Simulation summary

## BaSnH2Cl8 [P-1]
r2SCAN+rVV10 results
E_above_hull: 53 meV/atom
cohesive energy Ec: 3.17 eV/atom
D_calc: 2.92 g cm⁻³
formation enthalpy with spin-orbit coupling: -1.433 eV/atom

## Ba2CePoO6 [R-3]
HSE06 results
theoretical smallest direct band-gap energy Eg,dir: 2.86 eV
theoretical electronic band gap Eg with SOC included: 2.43 eV
theoretical direct gap Eg,dir with spin-orbit coupling included: 2.75 eV

## Pt2 Rh1 Zn6 [C2/m]
r2SCAN results
real part of the dielectric function at 633 nm: -7.7
optical dielectric constant (imaginary part, 633 nm): 17

## O12 Re3 Yb1 [P63/m]
r2SCAN results
electron mass parallel to the c-axis: 26 mₑ

## Au1 Ba1 In2 Pd1 [P4/nmm]
r2SCAN results
mean atoms-in-molecules (AIM) basin volume for Ba: 27.2 Å³
mean atoms-in-molecules (AIM) basin volume for Pd: 24.3 Å³
mean atoms-in-molecules (AIM) basin volume for Au: 30.8 Å³
mean atoms-in-molecules (AIM) basin volume for In: 22.8 Å³

## MgB12 [Fm-3m]
r2SCAN results
E_form: 0.0 eV/atom
expt.: MgB12 (phase not stated): formation enthalpy -221.8 kJ/mol, or -0.1768 eV/atom (298 K)

## Cd1 K2 O4 Si1 [Pca21]
r2SCAN results
minimum Si–O interatomic distance: 1.63 angstrom
minimum Cd–O interatomic distance: 2.15 angstrom
minimum K–O interatomic distance: 2.59 angstrom

## N2 Pb1 S2 [P212121]
r2SCAN+rVV10 results
VB1–VB2 splitting: 0.00 eV